First-principles data

We ran r2SCAN on Ca5YZn6 (space group Cmmm) and found that its 4d-projected electron count per Y site in the occupied bands is 2.9, its centre of gravity of the occupied Y 4d states with respect to the Fermi energy is -1.54 eV, its 3d-projected electron count per Zn site in the occupied bands is 10 and its centre of gravity of the occupied Zn 3d states with respect to the Fermi energy is -7.17 eV.
When Ca$_5$PbS$_6$ (space group C2/m) is calculated with r2SCAN, the 6s-projected electron count per Pb site in the occupied bands is 2.0, the Pb 6s-band center vs. VBM (occupied states) is -6.16 eV, the 6p-projected electron count per Pb site in the occupied bands is 1.6, the 3p-projected electron count per S site in the occupied bands is 5.3 and the S 3p-band center vs. VBM (occupied states) is -1.68 eV.
When AuCu$_3$Pt$_2$ (space group P4/mmm) is calculated with r2SCAN, the 5d-projected electron count per Pt site in the occupied bands is 9.2, the centre of gravity of the occupied Pt 5d states with respect to the Fermi energy is -2.97 eV, the 3d-projected electron count per Cu site in the occupied bands is 9.7, the centre of gravity of the occupied Cu 3d states with respect to the Fermi energy is -2.35 eV, the 5d-projected electron count per Au site in the occupied bands is 9.7 and the centre of gravity of the occupied Au 5d states with respect to the Fermi energy is -4.77 eV.
We ran r2SCAN on F$_{13}$Na$_5$Zr$_2$ (space group C2/m) and found that its 4d-projected electron count per Zr site in the occupied bands is 1.5, its Zr 4d-band center vs. VBM (occupied states) is -2.61 eV, its 2p-projected electron count per F site in the occupied bands is 5.6 and its F 2p-band center vs. VBM (occupied states) is -1.39 eV.
We ran r²SCAN+rVV10 on ILi (space group P6$_3$/mmc) and found that its 5p-projected electron count per I site in the occupied bands is 5.7 and its I 5p-band center vs. VBM (occupied states) is -1.42 eV.
When Ni13Ir3 (space group Amm2) is calculated with r2SCAN, the 3d-projected electron count per Ni site in the occupied bands is 8.8, the centre of gravity of the occupied Ni 3d states with respect to the Fermi energy is -2.33 eV, the 5d-projected electron count per Ir site in the occupied bands is 8.0 and the centre of gravity of the occupied Ir 5d states with respect to the Fermi energy is -3.69 eV.
We ran r²SCAN+rVV10 on KRh2Se4 (space group P2/m) and found that its 3p-projected electron count per K site in the occupied bands is 6.0, its centre of gravity of the occupied K 3p states with respect to the Fermi energy is -14.11 eV, its 4d-projected electron count per Rh site in the occupied bands is 7.9, its centre of gravity of the occupied Rh 4d states with respect to the Fermi energy is -2.35 eV, its 4p-projected electron count per Se site in the occupied bands is 4.4 and its centre of gravity of the occupied Se 4p states with respect to the Fermi energy is -2.95 eV.
We ran r2SCAN on Ga$_5$Ru$_6$Sc (space group Cmmm) and found that its 3d-projected electron count per Sc site in the occupied bands is 1.8, its centre of gravity of the occupied Sc 3d states with respect to the Fermi energy is -2.25 eV, its 4d-projected electron count per Ru site in the occupied bands is 7.5, its centre of gravity of the occupied Ru 4d states with respect to the Fermi energy is -2.04 eV, its 4s-projected electron count per Ga site in the occupied bands is 1.0 and its centre of gravity of the occupied Ga 4s states with respect to the Fermi energy is -7.26 eV.
We ran r2SCAN on O$_7$P$_2$PbZn (space group P2$_1$/c) and found that its 6s-projected electron count per Pb site in the occupied bands is 1.9, its Pb 6s-band center vs. VBM (occupied states) is -4.77 eV, its 6p-projected electron count per Pb site in the occupied bands is 0.8, its Pb 6p-band center vs. VBM (occupied states) is -3.75 eV, its 3d-projected electron count per Zn site in the occupied bands is 10 and its Zn 3d-band center vs. VBM (occupied states) is -4.12 eV.
We ran r2SCAN on YTi2Ir3 (space group P4/mmm) and found that its 4d-projected electron count per Y site in the occupied bands is 2.2, its centre of gravity of the occupied Y 4d states with respect to the Fermi energy is -2.40 eV, its 3d-projected electron count per Ti site in the occupied bands is 2.8, its centre of gravity of the occupied Ti 3d states with respect to the Fermi energy is -3.36 eV, its 5d-projected electron count per Ir site in the occupied bands is 8.0 and its centre of gravity of the occupied Ir 5d states with respect to the Fermi energy is -3.52 eV.
We ran r2SCAN on BiPd$_8$Te$_2$ (space group C2/m) and found that its 5s-projected electron count per Te site in the occupied bands is 1.8, its centre of gravity of the occupied Te 5s states with respect to the Fermi energy is -12.45 eV, its 5p-projected electron count per Te site in the occupied bands is 4.0 and its centre of gravity of the occupied Te 5p states with respect to the Fermi energy is -4.85 eV.
When O$_6$Rb$_3$Sm$_2$Y (space group C2/m) is calculated with r2SCAN, the 4p-projected electron count per Rb site in the occupied bands is 5.9, the Rb 4p-band center vs. VBM (occupied states) is -9.93 eV, the 5d-projected electron count per Sm site in the occupied bands is 1.3, the Sm 5d-band center vs. VBM (occupied states) is -1.51 eV, the 4d-projected electron count per Y site in the occupied bands is 1.2 and the Y 4d-band center vs. VBM (occupied states) is -1.45 eV.
When Ge$_3$OY$_5$ (space group P6$_3$/mcm) is calculated with r2SCAN, the 4d-projected electron count per Y site in the occupied bands is 1.9, the centre of gravity of the occupied Y 4d states with respect to the Fermi energy is -2.59 eV, the 4s-projected electron count per Ge site in the occupied bands is 1.3, the centre of gravity of the occupied Ge 4s states with respect to the Fermi energy is -8.49 eV, the 4p-projected electron count per Ge site in the occupied bands is 3.2 and the centre of gravity of the occupied Ge 4p states with respect to the Fermi energy is -2.24 eV.
We ran r2SCAN on Ga$_2$Ni$_4$Y$_3$ (space group C2/m) and found that its 4d-projected electron count per Y site in the occupied bands is 2.1, its centre of gravity of the occupied Y 4d states with respect to the Fermi energy is -2.28 eV, its 3d-projected electron count per Ni site in the occupied bands is 8.9, its centre of gravity of the occupied Ni 3d states with respect to the Fermi energy is -1.99 eV, its 4s-projected electron count per Ga site in the occupied bands is 1.2 and its centre of gravity of the occupied Ga 4s states with respect to the Fermi energy is -7.16 eV.
When Ca$_2$Mo$_3$O$_8$ (space group P6$_3$mc) is calculated with r²SCAN+U, the 4d-projected electron count per Mo site in the occupied bands is 3.7, the Mo 4d-band center vs. VBM (occupied states) is -3.77 eV, the 2p-projected electron count per O site in the occupied bands is 5.0 and the O 2p-band center vs. VBM (occupied states) is -3.76 eV.
When As$_3$Au (space group Pmm2) is calculated with r2SCAN, the 5d-projected electron count per Au site in the occupied bands is 9.5, the centre of gravity of the occupied Au 5d states with respect to the Fermi energy is -4.73 eV, the 4s-projected electron count per As site in the occupied bands is 1.8, the centre of gravity of the occupied As 4s states with respect to the Fermi energy is -10.88 eV, the 4p-projected electron count per As site in the occupied bands is 3.3 and the centre of gravity of the occupied As 4p states with respect to the Fermi energy is -3.78 eV.
When Bi$_2$NaSe$_6$U (space group R3) is calculated with r²SCAN+rVV10, the 4p-projected electron count per Se site in the occupied bands is 4.5 and the Se 4p-band center vs. VBM (occupied states) is -1.85 eV.
When LaNi$_8$Sc$_3$ (space group P3m1) is calculated with r2SCAN, the 3d-projected electron count per Ni site in the occupied bands is 8.8 and the centre of gravity of the occupied Ni 3d states with respect to the Fermi energy is -1.98 eV.
When BaBiEuO$_6$Sr (space group P-1) is calculated with r2SCAN, the 6s-projected electron count per Bi site in the occupied bands is 1.0, the Bi 6s-band center vs. VBM (occupied states) is -8.83 eV, the 6p-projected electron count per Bi site in the occupied bands is 1.1, the Bi 6p-band center vs. VBM (occupied states) is -4.21 eV, the 2p-projected electron count per O site in the occupied bands is 5.1 and the O 2p-band center vs. VBM (occupied states) is -2.11 eV.
When La5Bi (space group Cmmm) is calculated with r2SCAN, the 5d-projected electron count per La site in the occupied bands is 2.3, the centre of gravity of the occupied La 5d states with respect to the Fermi energy is -1.05 eV, the 4f-projected electron count per La site in the occupied bands is 0.1, the centre of gravity of the occupied La 4f states with respect to the Fermi energy is -0.72 eV, the 6s-projected electron count per Bi site in the occupied bands is 1.6 and the centre of gravity of the occupied Bi 6s states with respect to the Fermi energy is -10.99 eV.
We ran r²SCAN+rVV10 on NaSCN·2H$_2$O (space group P-1) and found that its 2p-projected electron count per C site in the occupied bands is 2.1, its C 2p-band center vs. VBM (occupied states) is -3.68 eV, its 2p-projected electron count per O site in the occupied bands is 5.0, its O 2p-band center vs. VBM (occupied states) is -4.10 eV, its 2p-projected electron count per N site in the occupied bands is 3.7 and its N 2p-band center vs. VBM (occupied states) is -2.87 eV.
We ran r²SCAN+rVV10 on GeLiTe$_2$ (space group P-1) and found that its 4s-projected electron count per Ge site in the occupied bands is 1.4, its Ge 4s-band center vs. VBM (occupied states) is -9.26 eV, its 4p-projected electron count per Ge site in the occupied bands is 2.5, its 5s-projected electron count per Te site in the occupied bands is 1.8, its Te 5s-band center vs. VBM (occupied states) is -10.65 eV and its 5p-projected electron count per Te site in the occupied bands is 4.5.
We ran r²SCAN+rVV10 on Rb2PbNpS4 (space group P2/m) and found that its 4p-projected electron count per Rb site in the occupied bands is 6.0, its Rb 4p-band center vs. VBM (occupied states) is -10.86 eV, its 6s-projected electron count per Pb site in the occupied bands is 1.9, its Pb 6s-band center vs. VBM (occupied states) is -6.46 eV, its 6p-projected electron count per Pb site in the occupied bands is 1.5 and its 6d-projected electron count per Np site in the occupied bands is 2.3.
When LuPd$_4$Sc$_2$Si$_4$ (space group Immm) is calculated with r2SCAN, the 5d-projected electron count per Lu site in the occupied bands is 2.2, the centre of gravity of the occupied Lu 5d states with respect to the Fermi energy is -2.90 eV, the 4f-projected electron count per Lu site in the occupied bands is 14, the centre of gravity of the occupied Lu 4f states with respect to the Fermi energy is -5.32 eV, the 3d-projected electron count per Sc site in the occupied bands is 1.9 and the centre of gravity of the occupied Sc 3d states with respect to the Fermi energy is -2.36 eV.